First-principles data

1. indium gallium oxide (amorphous, 1 In per 2 Ga), O atom (neighbours Ga at 1.91 Å (which has 4 O), Ga at 1.96 Å (5 O), In at 2.15 Å (4 O); 5.92 Å from the defect) at an O vacancy holding one H (charge 0; as H on metal; the missing O was bonded to 3 Ga; nearest metals Ga at 1.6 Å, Ga at 2.2 Å, Ga at 2.6 Å, Ga at 2.8 Å and Ga at 3.1 Å): HSE06 on r2SCAN geometries (remark: not checked against measurements; a learned potential made the glass; this form is never the stable one in HSE06) ¹⁷O a_iso -52.4 MHz, oxygen-17 principal hyperfine parameter A of smallest magnitude -39.1 MHz, intermediate-magnitude principal component of the oxygen-17 hyperfine interaction -39.5 MHz, principal ¹⁷O HFCC (largest in magnitude) -78.4 MHz